{"formula": "TiSiO4 (titanium orthosilicate)", "sg": "P2, monoclinic", "case": "+3% uniaxial strain along [001], other dimensions held", "xc": "rigid-ion Morse (force field)", "remark": "without LO-TO splitting", "maximum zone-center phonon frequency (no LO-TO splitting) [cm^-1]": 1026}
{"formula": "Ga5Al5C6N2", "sg": "P3m1, trigonal", "xc": "PET-OMat-S (machine-learned potential)", "remark": "without LO-TO splitting", "maximum zone-center phonon frequency (no LO-TO splitting) [cm^-1]": 790}
{"formula": "VCr2O6", "sg": "P-421m, tetragonal", "xc": "PET-OMat-S (machine-learned potential)", "ΔE vs. P42/mnm order [meV atom⁻¹]": -9.794}
{"formula": "Cr5Te8", "sg": "P-3m1, trigonal", "xc": "LDA", "D(E) averaged from about 0.4 eV below to about 0.4 eV above EF [states/eV per atom]": 0.522, "spin polarization near EF [%]": 60.95, "largest single-site spin moment (m_max) [Bohr magnetons]": 2.879}
{"formula": "Sn3GeO4", "sg": "Cm, monoclinic", "case": "+2% uniaxial strain along [001]", "xc": "rev-vdW-DF2", "largest O–ligand distance in the first coordination shell [Å]": 2.237, "average transverse strain [%]": -0.415}
{"formula": "In2GaP3", "sg": "Imm2, orthorhombic", "case": "-1.6% uniaxial strain along [001]", "xc": "r²SCAN", "largest Ga–ligand distance in the first coordination shell [Å]": 2.407}
{"formula": "Zn2SeS", "sg": "P-4m2, tetragonal", "xc": "GW (G0W0@PBE)", "computed energy gap [eV]": 2.67}
{"formula": "TaWS3Se", "sg": "P3m1, trigonal", "xc": "rev-vdW-DF2", "density [g/cm³]": 7.756, "average nearest-neighbor distance [Å]": 2.467, "unit-cell edge length a [Å]": 3.279, "c-axis length [Å]": 12.42, "average nearest-neighbor distance at the 6-coordinate Ta site [Å]": 2.467}
{"formula": "CaMn2S3", "sg": "P-3m1, trigonal", "xc": "GGA-PBEsol", "ΔHf [eV/atom]": -0.95}
{"formula": "SnZnSSe", "case": "ultrathin sheet", "xc": "PET-MAD-S 1.6 (machine-learned potential)", "remark": "doubtful: it relaxed to a cell whose proportions differ from the given one's by over 8%", "lowest optical-branch frequency at the BZ center (negative for an imaginary mode) [cm^-1]": 78.58}
{"formula": "Pb2GeS2Se", "sg": "P3m1", "xc": "WC", "direction-averaged hole mass mh (harmonic mean) [m₀]": 0.191}
{"formula": "Ba3Ti2SnO9", "sg": "Cmmm, orthorhombic", "case": "+3.38% shear strain between [010] and [100]", "xc": "PBE+U", "remark": "doubtful", "conduction-band effective mass [m₀]": 1.40}
{"formula": "TiCr3N4", "sg": "Pm-3m, cubic", "xc": "PET-OMat-S (machine-learned potential)", "remark": "not the ground state; without LO-TO splitting", "maximum zone-center phonon frequency (no LO-TO splitting) [cm^-1]": 524}
{"formula": "Ga5AlAs6", "sg": "R3", "xc": "r²SCAN", "direction-averaged hole mass mh (harmonic mean) [m₀]": 0.171}
{"formula": "Pd6AlBi", "sg": "P4/mmm, tetragonal", "case": "-1% uniaxial strain along [001]", "xc": "r²SCAN", "remark": "doubtful", "D(E) averaged from about 0.2 eV below to about 0.2 eV above EF [states/eV per atom]": 0.271}
{"formula": "Co3NiSi8", "sg": "Cmmm, orthorhombic", "xc": "GGA-PBE", "D(E) averaged from about 0.4 eV below to about 0.4 eV above EF [states/eV per atom]": 0.275}